Calculated properties

triclinic Cu₃V₂O₈ in P1̄ by PBE0 → heat of formation -1.67 eV per atom
orthorhombic CdBeS₂ in Pna2₁ by DFT-PBEsol → heat of formation -0.84 eV per atom
trigonal Sr₂Ga₂S₅ in P3̄m1 by rev-vdW-DF2 → heat of formation -1.29 eV per atom
Hg4CdSe5 in I-4m2 by DFT-HSE06 → heat of formation -0.41 eV per atom
monoclinic Zn₅In₂S₈ in P2 by DFT-r2SCAN → heat of formation -0.89 eV per atom
rhombohedral Y₂ON in R3̄m by DFT-r2SCAN → heat of formation -2.59 eV per atom
Zr5CSb3 in P63/mcm by DFT-r2SCAN → heat of formation -0.88 eV per atom
hexagonal ErMn₃Fe₃Sn₆ in P6mm by DFT-r2SCAN → heat of formation -0.12 eV per atom
SrPrCoO4 in I4mm by DFT-r2SCAN → heat of formation -2.68 eV per atom
monoclinic Cu₂Al₂SeS₃ in C2 by DFT-r2SCAN → heat of formation -0.91 eV per atom
trigonal La₂SeS₂ in P3̄m1 by HSE06+D3 → heat of formation -2.44 eV per atom
Cu2MgSiTe4 in I-4 by r2SCAN+rVV10 → heat of formation -0.30 eV per atom